Computed values

| formula | symmetry | functional | result | expt. |
|---|---|---|---|---|
| Be3Mn2O5 | Cmc21 | r2SCAN+U+rVV10 | density 4.10 g/cc; ΔE vs. competing phases 80 meV/atom | - |
| NaB$_3$S | P4/mbm | PBE | density 2.15 g/cc; cohesive energy E$_c$ 4.93 eV atom⁻¹ | - |
| Li3Ti4O9 | Cm | r²SCAN | density 3.68 g/cc; ΔE vs. competing phases 20 meV/atom; cohesive energy E$_c$ 6.09 eV atom⁻¹; N(E$_F$) 0.22 per eV per atom | - |
| FeB$_2$O$_3$F$_2$ | C2 | r2SCAN+U | density 3.50 g/cc; ΔE vs. competing phases 61 meV/atom | - |
| Fe2O(AsO4) | C2/c | r2SCAN+U | density 4.59 g/cc; ΔE vs. competing phases 29 meV/atom | - |
| RuBiSe | P2$_1$/c | r²SCAN | density 10.15 g/cc; ΔE vs. competing phases -39 meV/atom; cohesive energy E$_c$ 4.00 eV atom⁻¹ | - |
| Li2MoO3 | P-1 | r2SCAN+U | density 4.66 g/cc; ΔE vs. competing phases 3 meV/atom | Li2MoO3 (α, cubic, Fm-3m): density 4.89 g/cm³ (X-ray density, X-ray diffraction) |
| TcNa$_2$I$_6$ | C2/m | r2SCAN+rVV10 | density 4.62 g/cc; ΔE vs. competing phases 71 meV/atom; cohesive energy E$_c$ 2.66 eV atom⁻¹ | - |
| CsVCl6 | R-3m | r2SCAN+rVV10 | density 3.01 g/cc; ΔE vs. competing phases 31 meV/atom; cohesive energy E$_c$ 3.27 eV atom⁻¹ | - |
| double perovskite ReBa$_2$NaO$_6$ | - | r²SCAN | density 6.74 g/cc; ΔE vs. competing phases -99 meV/atom; cohesive energy E$_c$ 5.52 eV atom⁻¹ | - |
| CrNbVO6 | P42nm | r²SCAN | density 5.15 g/cc; ΔE vs. competing phases 9 meV/atom; cohesive energy E$_c$ 6.19 eV atom⁻¹ | - |
| PaCu$_3$Te$_4$ | P$\bar{4}$3m | r²SCAN | density 6.66 g/cc; ΔE vs. competing phases 186 meV/atom; cohesive energy E$_c$ 3.68 eV atom⁻¹ | - |
| HfCu$_2$Tl$_2$Se$_4$ | C222 | r2SCAN+rVV10 | density 7.68 g/cc; ΔE vs. competing phases 50 meV/atom; cohesive energy E$_c$ 4.10 eV atom⁻¹ | - |
| VKF$_6$ | Fm$\bar{3}$m | r²SCAN | density 1.95 g/cc; ΔE vs. competing phases 29 meV/atom; cohesive energy E$_c$ 4.41 eV atom⁻¹ | - |
| Cu$_5$Ni$_5$Y$_2$ | Pmmm | r²SCAN | density 7.93 g/cc; ΔE vs. competing phases 1 meV/atom; cohesive energy E$_c$ 4.50 eV atom⁻¹; N(E$_F$) 0.56 per eV per atom | - |
| LiO$_2$ | R$\bar{3}$m | r2SCAN+rVV10 | density 2.43 g/cc; ΔE vs. competing phases 33 meV/atom; cohesive energy E$_c$ 3.47 eV atom⁻¹ | - |